formula	symmetry	method	result
BaPt2S4	P2_1/m, #11	DFT (r2SCAN)	single-crystal elastic constant C11 97.7 GPa; single-crystal elastic constant C12 45.1 GPa; single-crystal elastic constant C13 42.4 GPa; single-crystal elastic constant C22 117 GPa; single-crystal elastic constant C23 33.7 GPa; single-crystal elastic constant C33 66.1 GPa
BaMgZn2Al	I-4m2, #119	DFT (r2SCAN)	single-crystal elastic constant C11 88.4 GPa; single-crystal elastic constant C12 15.1 GPa; single-crystal elastic constant C13 32.3 GPa; single-crystal elastic constant C33 61.5 GPa; single-crystal elastic constant C44 33.9 GPa; single-crystal elastic constant C66 19.1 GPa
Ag2CuSiTe4	I-4, #82	r2SCAN+rVV10	single-crystal elastic constant C11 63.7 GPa; single-crystal elastic constant C12 52.8 GPa; single-crystal elastic constant C13 49.5 GPa; single-crystal elastic constant C33 59.5 GPa; single-crystal elastic constant C44 15.8 GPa; single-crystal elastic constant C66 20.0 GPa
MgTiNi4	F-43m, #216	DFT (r2SCAN)	single-crystal elastic constant C11 254 GPa; single-crystal elastic constant C12 132 GPa; single-crystal elastic constant C44 101 GPa
BiGaV2O8	P-3m1, #164	DFT (r2SCAN)	single-crystal elastic constant C11 175 GPa; single-crystal elastic constant C12 96.3 GPa; single-crystal elastic constant C13 76.9 GPa; single-crystal elastic constant C33 181 GPa; single-crystal elastic constant C44 24.7 GPa; single-crystal elastic constant C14 6.7 GPa
TaP2O7	P2_1, #4	DFT (r2SCAN)	single-crystal elastic constant C44 76.8 GPa; single-crystal elastic constant C55 29.0 GPa; single-crystal elastic constant C66 68.2 GPa; single-crystal elastic constant C15 -29.9 GPa; single-crystal elastic constant C25 -37.7 GPa; single-crystal elastic constant C35 -24.0 GPa
Ti2Ni2Al	P4/mbm, #127	DFT (r2SCAN)	single-crystal elastic constant C11 253 GPa; single-crystal elastic constant C12 127 GPa; single-crystal elastic constant C13 116 GPa; single-crystal elastic constant C33 246 GPa; single-crystal elastic constant C44 82.4 GPa; single-crystal elastic constant C66 88.9 GPa
RhP3O9	P-1, #2	DFT (r2SCAN)	single-crystal elastic constant C24 -6.1 GPa; single-crystal elastic constant C25 -13.8 GPa; single-crystal elastic constant C26 1.8 GPa; single-crystal elastic constant C34 7.5 GPa; single-crystal elastic constant C35 -15.7 GPa; single-crystal elastic constant C36 -7.6 GPa
VBr3	P-1, #2	r2SCAN+U+rVV10	single-crystal elastic constant C24 0.0 GPa; single-crystal elastic constant C25 1.9 GPa; single-crystal elastic constant C26 0.8 GPa; single-crystal elastic constant C34 -0.5 GPa; single-crystal elastic constant C35 -0.3 GPa; single-crystal elastic constant C36 0.8 GPa
Cs3Li2GaMo4O16	I-42d, #122	DFT (r2SCAN)	single-crystal elastic constant C11 37.1 GPa; single-crystal elastic constant C12 15.0 GPa; single-crystal elastic constant C13 15.1 GPa; single-crystal elastic constant C33 44.8 GPa; single-crystal elastic constant C44 18.0 GPa; single-crystal elastic constant C66 15.7 GPa
Y2CoIr3Ga4	P-4m2, #115	DFT (r2SCAN)	single-crystal elastic constant C11 187 GPa; single-crystal elastic constant C12 97.5 GPa; single-crystal elastic constant C13 133 GPa; single-crystal elastic constant C33 185 GPa; single-crystal elastic constant C44 30.5 GPa; single-crystal elastic constant C66 32.8 GPa
LaPtAlO6	P312, #149	DFT (r2SCAN)	single-crystal elastic constant C11 247 GPa; single-crystal elastic constant C12 121 GPa; single-crystal elastic constant C13 105 GPa; single-crystal elastic constant C33 192 GPa; single-crystal elastic constant C44 52.4 GPa; single-crystal elastic constant C15 24.5 GPa
ZnSeO4	Cmcm, #63	DFT (r2SCAN)	single-crystal elastic constant C44 41.7 GPa; single-crystal elastic constant C55 35.5 GPa; single-crystal elastic constant C66 36.8 GPa
PdAg2Sn4	C2/m, #12	DFT (r2SCAN)	single-crystal elastic constant C44 29.6 GPa; single-crystal elastic constant C55 19.4 GPa; single-crystal elastic constant C66 26.2 GPa; single-crystal elastic constant C15 -11.8 GPa; single-crystal elastic constant C25 -4.0 GPa; single-crystal elastic constant C35 -9.9 GPa
Rh4Zn2GaGe	P4/mmm	DFT (r2SCAN)	single-crystal elastic constant C11 337 GPa; single-crystal elastic constant C12 146 GPa; single-crystal elastic constant C13 154 GPa; single-crystal elastic constant C33 327 GPa; single-crystal elastic constant C44 93.4 GPa; single-crystal elastic constant C66 85.7 GPa
CaPdPtGe2	P4/nmm, #129	DFT (r2SCAN)	single-crystal elastic constant C11 152 GPa; single-crystal elastic constant C12 67.1 GPa; single-crystal elastic constant C13 109 GPa; single-crystal elastic constant C33 147 GPa; single-crystal elastic constant C44 37.0 GPa; single-crystal elastic constant C66 19.1 GPa
LaPt3Si	I4mm, #107	DFT (r2SCAN)	single-crystal elastic constant C11 223 GPa; single-crystal elastic constant C12 124 GPa; single-crystal elastic constant C13 132 GPa; single-crystal elastic constant C33 244 GPa; single-crystal elastic constant C44 62.4 GPa; single-crystal elastic constant C66 59.7 GPa
Nb5Ge	Cmmm, #65	DFT (r2SCAN)	single-crystal elastic constant C11 237 GPa; single-crystal elastic constant C12 147 GPa; single-crystal elastic constant C13 144 GPa; single-crystal elastic constant C22 251 GPa; single-crystal elastic constant C23 143 GPa; single-crystal elastic constant C33 239 GPa
CaMnFeSi2	I-4m2, #119	DFT (r2SCAN)	single-crystal elastic constant C11 141 GPa; single-crystal elastic constant C12 54.1 GPa; single-crystal elastic constant C13 50.7 GPa; single-crystal elastic constant C33 174 GPa; single-crystal elastic constant C44 74.8 GPa; single-crystal elastic constant C66 73.3 GPa
Pd6Si5	P2_1/m, #11	DFT (r2SCAN)	single-crystal elastic constant C44 77.9 GPa; single-crystal elastic constant C55 52.8 GPa; single-crystal elastic constant C66 85.8 GPa; single-crystal elastic constant C15 -12.5 GPa; single-crystal elastic constant C25 0.4 GPa; single-crystal elastic constant C35 1.7 GPa
NdNiGe3	Cmmm, #65	DFT (r2SCAN)	single-crystal elastic constant C44 68.1 GPa; single-crystal elastic constant C55 63.5 GPa; single-crystal elastic constant C66 76.9 GPa
Mn2CoB2	Cmmm, #65	DFT (r2SCAN)	single-crystal elastic constant C11 447 GPa; single-crystal elastic constant C12 122 GPa; single-crystal elastic constant C13 131 GPa; single-crystal elastic constant C22 446 GPa; single-crystal elastic constant C23 129 GPa; single-crystal elastic constant C33 337 GPa
La2Ru2Si2C	C2/m, #12	DFT (r2SCAN)	single-crystal elastic constant C46 1.7 GPa
Sr3Au2As4	C2/m, #12	r2SCAN+rVV10	single-crystal elastic constant C44 14.6 GPa; single-crystal elastic constant C55 35.5 GPa; single-crystal elastic constant C66 19.3 GPa; single-crystal elastic constant C15 -2.6 GPa; single-crystal elastic constant C25 -18.7 GPa; single-crystal elastic constant C35 -10.1 GPa